Calculated properties

r2SCAN molecular dynamics run on fluorinated monoclinic HfO2(-111), with 18.3 F per nm², one impact of a neutral 50 eV Ne atom, incident along the normal, aimed at a point 0.1 Å from the highest Hf atom, on a line that passes 0.54 Å from F 1.8 Å above the top and 0.10 Å from Hf at the top, slab at 0 K, at the moment of the greatest force on the projectile (remark: one trajectory, not a mean) finished: force on the projectile = 71.1 eV/Å, distance from the projectile to the nearest F atom = 1.14 Å, depth of the projectile (below the host's highest atom, negative above it) = -2.58 Å, kinetic energy of the projectile = 22.93 eV
r2SCAN molecular dynamics run on (100)-oriented silicon with 10.2 × 10¹⁴ chlorine atoms/cm² added to its bare p(2×2) asymmetric-dimer surface, one impact of a neutral 15 eV Ar atom, impact along the surface normal, aimed at 0.1 Å from the centre of the broadest gap between the top-lying atoms, b = 0.29 Å relative to Cl 1.1 Å below the top and b = 0.60 Å relative to Si 3.0 Å below the top, slab at 0 K, at the peak of the force on the projectile (remark: one trajectory, not a mean) finished: force on the projectile = 22.0 eV/Å, distance from the projectile to the nearest Cl atom = 1.79 Å, depth of the projectile (below the host's highest atom, negative above it) = -0.41 Å, kinetic energy of the projectile = 3.25 eV